Calculated properties

formula, space group, system, method, remark, result
MgPd₂, Pnma, "(100) facet, 10.9-Å-thick slab", r2SCAN, -, average nearest-neighbor distance ⟨dNN⟩ 2.659 Å; slab thickness between the outermost nuclei 9.892 Å; shortest interatomic distance 2.627 Å
IrCo2, P-6m2, "(11-20) surface, 6.5 Å film", PBEsol, not the ground state, average nearest-neighbor distance ⟨dNN⟩ 2.418 Å; slab thickness between the outermost nuclei 5.130 Å; shortest interatomic distance 2.331 Å
SrIrIn₂, -, "(001) thin film, thickness of about 8 Å, with substitution of the outermost In by Cd", PBEsol, -, average nearest-neighbor distance ⟨dNN⟩ 2.803 Å; thickness between the outermost atoms 7.034 Å; substituent–host NN distance in the slab 2.717 Å
Hf3SnSe8, P2/m, "sheet, 2 layers", HSE06+D3, -, average nearest-neighbor distance ⟨dNN⟩ 2.668 Å; thickness between the outermost atoms 9.516 Å; average interlayer spacing 6.378 Å
Zr₃InC, C2/m, "(100) facet, 9.7-Å-thick slab", r2SCAN, -, average nearest-neighbor distance ⟨dNN⟩ 2.397 Å; slab thickness between the outermost nuclei 7.568 Å; shortest interatomic distance 2.175 Å
LiO, Pnma, "(110) surface, 7.9 Å film", HSE06, -, average nearest-neighbor distance ⟨dNN⟩ 1.691 Å; slab thickness between the outermost nuclei 7.885 Å; shortest interatomic distance 1.475 Å
ZnWO₄, P2₁/c, "(001) facet, 7.7-Å-thick slab", r2SCAN, -, average nearest-neighbor distance ⟨dNN⟩ 1.854 Å; slab thickness between the outermost nuclei 6.924 Å; shortest interatomic distance 1.760 Å
LaPdGa, P-62m, "(10-10) surface, 12.4 Å film", r2SCAN, -, average nearest-neighbor distance ⟨dNN⟩ 2.779 Å; slab thickness between the outermost nuclei 11.27 Å; shortest interatomic distance 2.644 Å
In₂Ga₃As₂Sb₃, Imm2, "(100) facet, 4.3-Å-thick slab", r2SCAN, -, average nearest-neighbor distance ⟨dNN⟩ 2.564 Å; slab thickness between the outermost nuclei 3.298 Å; shortest interatomic distance 2.389 Å
BaYCo₄P₄, P4/mmm, "(101) facet, 14.1-Å-thick slab", PBEsol, -, average nearest-neighbor distance ⟨dNN⟩ 2.326 Å; slab thickness between the outermost nuclei 13.27 Å; shortest interatomic distance 2.077 Å
CaPb2Br6, C2/m, "sheet, 2 layers", r²SCAN+rVV10, -, average nearest-neighbor distance ⟨dNN⟩ 2.930 Å; thickness between the outermost atoms 9.835 Å; average interlayer spacing 5.906 Å
La₂InGe, Amm2, "(010) facet, 6.9-Å-thick slab", r2SCAN, doubtful: the cell's symmetry or starting geometry may have kept it from a lower structure, average nearest-neighbor distance ⟨dNN⟩ 2.974 Å; slab thickness between the outermost nuclei 4.775 Å; shortest interatomic distance 2.751 Å
LaPtGeSi, P21/m, "(010) surface, 13.0 Å film", r2SCAN, -, average nearest-neighbor distance ⟨dNN⟩ 2.638 Å; slab thickness between the outermost nuclei 10.98 Å; shortest interatomic distance 2.368 Å
AgCuAl₂Se₄, I-42m, "(100) facet, 14.0-Å-thick slab", r2SCAN, -, average nearest-neighbor distance ⟨dNN⟩ 2.389 Å; slab thickness between the outermost nuclei 14.43 Å; shortest interatomic distance 2.209 Å
Y3Ir2AgIn3, P-62m, "(10-10) surface, 19.7 Å film", r2SCAN, -, average nearest-neighbor distance ⟨dNN⟩ 2.833 Å; slab thickness between the outermost nuclei 18.41 Å; shortest interatomic distance 2.726 Å
Pb₅S₃Se₂, C2/m, "(100) facet, 12.2-Å-thick slab", HSE06, -, average nearest-neighbor distance ⟨dNN⟩ 2.798 Å; slab thickness between the outermost nuclei 11.52 Å; shortest interatomic distance 2.715 Å
SrAu₂Zn₂, P4/nmm, "(100) facet, 6.8-Å-thick slab", r2SCAN, -, average nearest-neighbor distance ⟨dNN⟩ 2.700 Å; slab thickness between the outermost nuclei 4.903 Å; shortest interatomic distance 2.501 Å
Au4Ag3, Immm, "(001) surface, 10.0 Å film", r2SCAN, -, average nearest-neighbor distance ⟨dNN⟩ 2.844 Å; slab thickness between the outermost nuclei 8.530 Å; shortest interatomic distance 2.837 Å
IrAl₂, Cmcm, "(001) facet, 12.4-Å-thick slab", r2SCAN, -, average nearest-neighbor distance ⟨dNN⟩ 2.472 Å; slab thickness between the outermost nuclei 10.25 Å; shortest interatomic distance 2.386 Å
ScHfIrCo, F-43m, "(110) facet, 6.7-Å-thick slab", r2SCAN, -, average nearest-neighbor distance ⟨dNN⟩ 2.691 Å; slab thickness between the outermost nuclei 4.754 Å; shortest interatomic distance 2.613 Å
ScCoFeGe2, I-4m2, "(100) surface, 7.7 Å film", PBEsol, doubtful, average nearest-neighbor distance ⟨dNN⟩ 2.360 Å; slab thickness between the outermost nuclei 6.764 Å; shortest interatomic distance 2.260 Å
In₃GaTeSe₃, Pm, "atomically thin sheet, 2 monolayers", r²SCAN+D3(BJ), -, average nearest-neighbor distance ⟨dNN⟩ 2.597 Å; thickness between the outermost atoms 13.88 Å; average interlayer spacing 8.520 Å
CaAuSb, P6₃mc, "(11-20) facet, 9.3-Å-thick slab", PBEsol, -, average nearest-neighbor distance ⟨dNN⟩ 2.802 Å; slab thickness between the outermost nuclei 7.358 Å; shortest interatomic distance 2.731 Å
MnFe₂Ni₂, P4/mmm, "(110) facet, 6.9-Å-thick slab", r2SCAN, -, average nearest-neighbor distance ⟨dNN⟩ 2.439 Å; slab thickness between the outermost nuclei 6.229 Å; shortest interatomic distance 2.361 Å
Sc₆Sn₂N, Fm-3m, "(111) facet, 5.1-Å-thick slab", r2SCAN, -, average nearest-neighbor distance ⟨dNN⟩ 2.423 Å; slab thickness between the outermost nuclei 2.679 Å; shortest interatomic distance 2.207 Å
Ca₂ZrO₄, Pbam, "(010) facet, 14.7-Å-thick slab", HSE06, -, average nearest-neighbor distance ⟨dNN⟩ 2.143 Å; slab thickness between the outermost nuclei 13.43 Å; shortest interatomic distance 2.035 Å
In2AlP3, Cmc21, "(010) surface, 10.5 Å film", HSE06, -, average nearest-neighbor distance ⟨dNN⟩ 2.435 Å; slab thickness between the outermost nuclei 8.800 Å; shortest interatomic distance 2.389 Å
RbLiBr2, Immm, "(100) surface, 4.3 Å film", HSE06, -, average nearest-neighbor distance ⟨dNN⟩ 2.611 Å; slab thickness between the outermost nuclei 4.313 Å; shortest interatomic distance 2.354 Å
Sn2Se3, R-3c, "(10-11) surface, 8.7 Å film", PBEsol, -, average nearest-neighbor distance ⟨dNN⟩ 2.659 Å; slab thickness between the outermost nuclei 7.662 Å; shortest interatomic distance 2.553 Å
BaSbAs, P3m1, "(11-20) facet, 9.6-Å-thick slab", r2SCAN, -, average nearest-neighbor distance ⟨dNN⟩ 2.891 Å; slab thickness between the outermost nuclei 8.169 Å; shortest interatomic distance 2.567 Å
CdZnS2, -, "(110) film, about 10 Å thick ({21-30} on the underlying hexagonal axes), with Se for the outermost S", PBEsol, -, average nearest-neighbor distance ⟨dNN⟩ 2.341 Å; thickness between the outermost atoms 10.70 Å; substituent–host NN distance in the slab 2.374 Å
TaMo₆, R-3m, "(0001) facet, 19.1-Å-thick slab", r2SCAN, -, average nearest-neighbor distance ⟨dNN⟩ 2.673 Å; slab thickness between the outermost nuclei 17.87 Å; shortest interatomic distance 2.526 Å